With HSE06 on r2SCAN geometries, we obtain for an O atom (bonded to 4 In at 2.10 to 2.31 Å) in a-InGaZnO (In:Ga:Zn = 4:1:1) (quenched, defect-free, sample ID 2) (remark: such values missed their lab check; a learned potential made the glass; the sign means little, as η is near 1) a ¹⁷O quadrupolar coupling constant C_Q of -2.44 MHz. With ωB97X-D3(BJ), we obtain for gaseous SbH2(OiPr)⁻ (doublet, anion of: dihydrido(isopropoxo)antimony) a Hirshfeld partial charge on antimony of -0.16 e, a minimum Hirshfeld atomic charge among terminal H atoms on the central Sb of -0.18 e, a max q_Hirshfeld(terminal H on central Sb) of -0.10 e, a net Hirshfeld charge on the OiPr ligand of -0.55 e, a Hirshfeld spin on Sb of 0.73 and a minimum Hirshfeld spin population ρ_s among H atoms bonded only to the central Sb of 0.01. With transition-state theory on CCSD(T)//PBE0-D3(BJ), we obtain for the gas-phase reaction GeCl3(OMe) → GeHCl3 + HCHO (remark: not checked against measurements) a log10 k∞ (s⁻¹) at 200 °C of -20.8, a log10 k∞ (s⁻¹) at 300 °C of -14.9 and a log10 k∞ (s⁻¹) at 400 °C of -10.7. With optB88-vdW//r2SCAN+rVV10, we obtain for the reaction O-[C3H9Si]* + HfCp2Me2 → O-Hf(C5H5)2Me* + [C3H9Si]Me (HfCp2Me2 = bis(cyclopentadienyl)dimethylhafnium) at a full inhibitor layer of (dimethylamino)trimethylsilane (bound by SiMe3(NMe2) + H* → SiC3H9* + C2H7N; 2.5 per nm²) on amorphous HfO2 with 6.7 OH/nm² (surface cell area 1.19 nm²) (remark: not checked against measurements; from a constrained structure, not a true saddle; one patch of a glass that a learned potential made) a TS energy relative to separated reactants of 2.74 eV and an energy barrier with respect to the adsorbed state of 3.75 eV. Calculations on the wet chemical oxidation of the Si-Ge bond in SiGe (cluster model Si(GeH3)F2-GeH3) by aqueous H2O2 (3 additional explicit water molecules, 1 M etchant, stepwise oxidation) with ωB97M-V/C-PCM//B3LYP-D4 (remark: this method missed its lab check) yield a ΔG of the reactant complex vs. separated reactants (25 °C) of 27.2 kJ mol⁻¹, a Gibbs free energy difference ΔG at 25 °C of transition state 1 (Si-O formation accompanied by H transfer) with respect to the sum of the isolated reactants of 43.1 kJ mol⁻¹, a Gibbs free energy of the intermediate (adduct) relative to the separated reactants at 25 °C of 44.9 kJ mol⁻¹, a Gibbs energy of the second transition state relative to the separated reactants (Ge-O forms, Si-Ge breaks, O-O breaks and 2 H transfers, 25 °C) of 85.8 kJ/mol and a free energy of the product complex with respect to the isolated reactants at 25 °C of -438.1 kJ mol⁻¹. With harmonic transition-state theory on optB88-vdW//rev-vdW-DF2, we obtain for splitting of chemisorbed SiHBr3 into adsorbed SiBr3 and a hydrogen adatom on Si-terminated TaSi2(10-12) (remark: the same calculation in rev-vdW-DF2 missed its lab check on barriers; the saddle is mainly another motion than the bond's breaking) a log10(k_f/s⁻¹) at 200 °C of 11.1, a log10(k_f/s⁻¹) at 300 °C of 11.3, a log10(k_f/s⁻¹) at 400 °C of 11.4, a log10 of the backward rate constant in site⁻¹ s⁻¹ at 300 °C and unit coverages of 3.6 and a base-10 logarithm of the reactive sticking coefficient at 300 °C of -0.7. With HSE06 on r2SCAN geometries, we obtain for an O atom (bonded to 1 Ga and 2 Zn; 3.20 Å from the defect) at an O vacancy (charge 0; the missing O was bonded to 3 In and 1 Ga; nearest metals Ga at 1.7 Å, In at 2.2 Å, In at 2.5 Å, In at 2.6 Å and Zn at 3.1 Å) in amorphous In-Ga-Zn oxide (In:Ga:Zn = 1:3:2) (remark: such values missed their lab check; a learned potential made the glass) a ¹⁷O quadrupolar coupling constant C_Q of 3.42 MHz. Calculations on gaseous Sc(NH2)⁺ (doublet, cation of: amidoscandium) with ωB97X-D3(BJ) yield a Hirshfeld partial charge on scandium of 1.12 e, a net charge on the amido ligand from Hirshfeld population analysis of -0.12 e, a Hirshfeld spin on Sc of 1.00 and a Hirshfeld spin on NH2 of 0.00. Calculations on [Ce(C6H4O2)(H2O)6]⁺ = [Ce(C6H4O2)(OH)(H2O)4] + H2O + H⁺ (aqueous) (ligand, in any protonation state: catecholate) with r2SCAN-D4/SMD//B3LYP-D4 with 12 explicit outer waters (remark: the same calculation in ωB97M-V/SMD missed its lab check; the method's mean absolute error on like measurements is 2.6 log units; Ce's f orbital was held fixed, which can move it by several kJ/mol) yield an acid dissociation constant (pKa) at 25 °C of 10.0. With B2GP-PLYP-D3(BJ)//ωB97X-D3(BJ), we obtain for the gas-phase electron-impact dissociative ionization e + C2F3Br → C2F3⁺ + Br + 2e (parent molecule: bromotrifluoroethylene) (remark: this method's mean absolute error is over its lab check's limit; a ground state's spin is unsure) a 0 K thermochemical limit for the reaction of 13.38 eV. Calculations on the gas-phase dissociative ionization e⁻ + MoOCl(NEtMe) → MoCl(NEtMe) + O⁺ + 2 e⁻ with B2GP-PLYP-D3(BJ)//ωB97X-D3(BJ) (remark: not checked against measurements; a ground state's spin is unsure) yield a 0 K thermochemical limit for the reaction of 20.42 eV. With rev-vdW-DF2, we obtain for incoming H atom adsorbed on Ir(111) with 13.6 F per nm² already on the surface (supercell area of 1.03 nm²) a net Bader charge of the adsorbate of 0.05 e, an adsorption-induced work function change of -0.03 eV and an ω_max of the adsorbate (harmonic) of 2149 cm-1. With RPBE ΔSCF on r2SCAN+rVV10 geometries, we obtain for a C atom (in C6H18HfN3; bonded to 3 H and N; one of 6 alike) of the adsorbed product of the step Hf(NMe2)4 → Hf(NMe2)3* + NMe2* on Ru(0001) with a quarter monolayer of atomic oxygen adsorbed at hcp hollows in a (2×2) arrangement (θ = 0.99 nm⁻²) (remark: not checked against measurements; the product may have lower forms) a C 1s XPS chemical shift vs. C bonded to 3 H and N in tetrakis(dimethylamido)hafnium vapor with the work function of the adsorbate-free surface added of -0.69 eV. Calculations on breithauptite (NiSb) (P63/mmc) (r2SCAN structure) with LAK + Boltzmann transport with a constant relaxation time (remark: the same calculation in r2SCAN missed its lab check on Hall coefficients for a constant mean free path; the mean Hall coefficient's sign depends on the scattering that is assumed) yield an ordinary R_H at 295 K (H ∥ a, low-field limit, negative if electron-like) of 1.05 ×10⁻¹⁰ m³/C, an ordinary part of the weak-field Hall coefficient at 295 K for H//c (R_H < 0 if electron-like) of -0.553 ×10⁻¹⁰ m³/C and a directionally averaged low-field Hall coefficient R_0 at T = 295 K of 0.514 ×10⁻¹⁰ m³/C. Calculations on AlMe2Cl adsorbed on bare Si(111), with adatoms and rest atoms (2×2) (undissociated, 0.65 molecules/nm²) with RPA@PBEsol//r2SCAN+rVV10 (remark: not checked against measurements; partly dissociated, with a bond stretched by over 18%; counts from the monomer, though the vapour can be largely dimers; at best metastable, as a reacted form is lower in r2SCAN+rVV10) yield an adsorption energy E_ads (negative = exothermic) of -1.34 eV. With a collision-limit estimate on CCSD(T)//PBE0-D3(BJ), we obtain for the gas-phase reaction GaMe2(OtBu) → GaMe(OtBu) + Me (remark: not checked against measurements) a log10 of the upper-bound first-order rate constant (s⁻¹) in the high-pressure limit at 200 °C of -16.1, a log10 of the upper-bound first-order rate constant (s⁻¹) in the high-pressure limit at 300 °C of -10.1 and a log10 of the upper-bound first-order rate constant (s⁻¹) in the high-pressure limit at 400 °C of -5.9. With r2SCAN molecular dynamics, we obtain for one impact of a neutral 6.8 eV Xe atom on bare (111) face of Pt (30° off-normal incidence, aimed along a line 1.11 Å from one top-layer Pt atom and 1.77 Å from another, substrate temperature 0 K, depths relative to the highest substrate atom, negative above it) (remark: one trajectory, not a mean) a net potential-energy increase ΔE_p after 159.7 fs of 3.07 eV, a net potential-energy increase ΔE_p after 201.7 fs of 2.75 eV, a net potential-energy increase ΔE_p after 237.7 fs of 3.06 eV, a net potential-energy increase ΔE_p after 309.7 fs of 2.43 eV, a net potential-energy increase ΔE_p after 345.7 fs of 1.72 eV and a net potential-energy increase ΔE_p after 387.7 fs of 1.08 eV. With DFT (LDA), we obtain for antipolar orthorhombic (Pbca) HfO2 with Mg on 3.12% of the cation sites and compensating vacancies on 1.56% of the O sites (clamped to the polar phase's (111) plane at +3% biaxial strain, in its own lowest orientation, one quasi-random Hf31MgO63 cell) (remark: not checked against measurements) a shortest axis of the pseudocubic unit cell of 5.028 Å, an intermediate axis length of the pseudocubic unit cell of 5.061 Å and a pseudocubic long-axis length of 5.243 Å. Calculations on the gas-phase dissociative electron attachment e⁻ + Pd(allyl)(OH) → Pd(allyl)⁻ (rearranged) + OH with CCSD(T)//ωB97X-D3(BJ) (remark: not checked against measurements) yield a 0 K thermochemical limit for the reaction of 2.53 eV. Calculations on Ag migration by the vacancy mechanism in RuAl (Pm-3m) (on Ru's site, paired with a vacancy of Ru) with DFT-r2SCAN (remark: not checked against measurements; an upper bound; activation energies built on it missed their lab check) yield a migration barrier in all three dimensions of 2.35 eV and an E_saddle,max (solute hops) − E_min (solute–vacancy pair) of 1.66 eV. Calculations on the reaction MoBr4(g) + 4/3 (CH3)2NNH2(g) → Mo(s) + 4/3 CH3NCH2(g) + 2/3 N2(g) + 4 HBr(g) with optB88-vdW//rev-vdW-DF2 (remark: this method missed its lab check, putting depositions too far uphill) yield a ΔE_rxn (electronic) of 1.76 eV, a reaction free energy at 200 °C with each gas at 1 bar of -1.20 eV, a reaction free energy at 300 °C with each gas at 1 bar of -1.70 eV and a reaction free energy at 400 °C with each gas at 1 bar of -2.20 eV. Calculations on the reaction SiClF3* → SiClF2* + F* on Si-terminated NbSi2(10-12) with RPBE//rev-vdW-DF2 yield a saddle-point energy with respect to the gaseous reactant of 1.02 eV. With ωB97M-V/SMD//B3LYP-D4, we obtain for the wet chemical oxidation of the Ge-Sn bond in GeSn (cluster model GeH3-SnH3) by aqueous H2O2 (microsolvated by 3 additional waters, 1 mol/L etchant, concerted oxidation) (remark: this method missed its lab check) a ΔG of the reactant complex vs. separated reactants (25 °C) of 27.8 kJ mol⁻¹, a ΔG_TS vs. isolated reactants (Ge–O + Sn–O formation, Ge–Sn + O–O scission, T = 25 °C) of 157.9 kJ mol⁻¹ and a free energy of the product complex with respect to the isolated reactants at 25 °C of -314.3 kJ mol⁻¹. With DFT-r2SCAN, we obtain for an O atom (bonded to 1 In and 2 Ga; 2.58 Å from the defect) at interstitial H (charge +1; as a hydroxyl; nearest metals Ga at 2.5 Å, In at 2.5 Å, In at 2.6 Å, Ga at 2.7 Å and In at 2.8 Å) in a-InGaZnO (In:Ga:Zn = 4:2:3) (remark: such values missed their lab check; a learned potential made the glass) a ¹⁷O quadrupolar coupling constant C_Q of 4.76 MHz and a quadrupolar asymmetry parameter η_Q of 0.29.